Simulation summary

Fe₄NaB₄ (P4₂/n, no. 86) by r2SCAN with spin-orbit coupling, self-consistent → MAE per unit volume K in r2SCAN with self-consistent spin-orbit coupling -0.92 MJ/m³, MAE per magnetic atom (r2SCAN, self-consistent) -0.133 meV
Fe6CoAl (R-3m) by r2SCAN with spin-orbit coupling, self-consistent → MAE per unit volume K in r2SCAN with self-consistent spin-orbit coupling 0.20 MJ/m³, MAE per magnetic atom (r2SCAN, self-consistent) 0.017 meV
FeCo10B3 (Fm-3m) by the calculation of magnetocrystalline anisotropy (cubic symmetry alone, to second order) → MAE per unit volume K in r2SCAN with self-consistent spin-orbit coupling 0.00 MJ/m³, MAE per magnetic atom (r2SCAN, self-consistent) 0.000 meV, self-consistent r2SCAN anisotropy field 0.0 T, upper bound on (BH)_max from self-consistent r2SCAN 0 kJ/m³, dimensionless magnetic hardness calculated self-consistently with r²SCAN 0.00
Cr₃Se₈ (R3̄, no. 148) by r2SCAN with spin-orbit coupling, self-consistent → MAE per unit volume K in r2SCAN with self-consistent spin-orbit coupling 0.641 MJ/m³, MAE per magnetic atom (r2SCAN, self-consistent) 0.307 meV
Fe₅GeB₂ (I4/mcm, no. 140) by r2SCAN with spin-orbit coupling, self-consistent → MAE per unit volume K in r2SCAN with self-consistent spin-orbit coupling -0.53 MJ/m³, MAE per magnetic atom (r2SCAN, self-consistent) -0.054 meV